Computed values

1. AlCuFrF6 [Imma, #74]: r2SCAN meta-GGA nearest-neighbour Al–F distance 1.79 Å, nearest-neighbour Cu–F distance 1.90 Å, nearest-neighbour Fr–F distance 3.08 Å
2. Pd6HfTe [P4/mmm, #123]: r2SCAN meta-GGA tellurium 5p occupation number per atom 4.0, normalized first moment of the occupied Te 5p projected density of states about EF -4.75 eV
3. InRuNi2Sc4 [R-3m, #166]: r2SCAN meta-GGA bare conduction-electron plasma energy Ep 3.73 eV, smallest eigenvalue of the unscreened plasma frequency tensor 3.56 eV, lowest plasmon energy 13.15 eV, total solar absorptance of an opaque surface 45 %, luminous transmittance of a 10 nm thick film 31 %, hyperbolic window width 0.00 eV
4. Zn6Co5Mn [Immm, #71]: r2SCAN meta-GGA Mn 3d PDOS at EF (states/eV/Mn atom) 0.35, Co 3d PDOS at EF (states/eV/Co atom) 0.57, Zn 3d PDOS at EF (states/eV/Zn atom) 0.012
5. Mg6Pd [Cmcm]: r2SCAN meta-GGA nearest-neighbour Mg–Pd distance 2.71 Å
6. BaAgTeBr [P4/nmm]: r2SCAN+rVV10 mean atomic volume 30 Å³ per atom
7. Bi2Ca3Li3Sb [P-62m, #189]: r2SCAN+rVV10 mean atoms-in-molecules (AIM) charge on Li 0.86 e, mean atoms-in-molecules (AIM) charge on Ca 1.38 e, mean atoms-in-molecules (AIM) charge on Bi -2.18 e, mean atoms-in-molecules (AIM) charge on Sb -2.37 e
8. ScCuCl4 [C2/c, #15]: r2SCAN+rVV10 effective mass mn* for electrons 17° away from the a axis 1.3 m₀, electron m* (∥ b) 2.5 m₀, effective mass of electrons at an angle of 17° to the normal of the ab plane 3.2 m₀
9. YbK2I4 [I4/mmm, #139]: r2SCAN+rVV10 nearest-neighbour Yb–I distance 3.00 Å, nearest-neighbour K–I distance 3.39 Å
10. Ag2NaPO4 [I-42m, #121]: r2SCAN meta-GGA mean atomic volume 13 Å³ per atom
11. Au2NbTi3C2 [P3m1, #156]: r2SCAN meta-GGA mean atoms-in-molecules (AIM) charge on Ti 1.60 e, mean atoms-in-molecules (AIM) charge on Nb 1.39 e, mean atoms-in-molecules (AIM) charge on Au -1.09 e, mean atoms-in-molecules (AIM) charge on C -2.00 e
12. AgMg4Sc5 [P4/mmm, #123]: r2SCAN meta-GGA imaginary dielectric function ε2 (interband only) at 3 eV 7.1, imaginary dielectric function ε2 (interband only) at 5 eV 6.6
13. Sc2BiRb3Se6 [C2/m, #12]: r2SCAN+rVV10 shifted to the HSE06 gap RI (long-wavelength limit) 2.52, optical permittivity ε_opt 6.33, n(589 nm) 2.74, Δn (long-wavelength limit) 0.218, birefringence at 589 nm 0.320, Abbe number 8.3
14. SnCaGe [P3m1, #156]: r2SCAN meta-GGA N(EF) with SOC 0.08 per eV per atom
15. CaSb2 [P21/m, #11]: r2SCAN+rVV10 mean imaginary dielectric constant ε₂ due to interband transitions at wavelengths of 800 to 2500 nm 23
16. SrHAt [P4/nmm]: r2SCAN+rVV10 energy separation ΔE to the next valence band 0.45 eV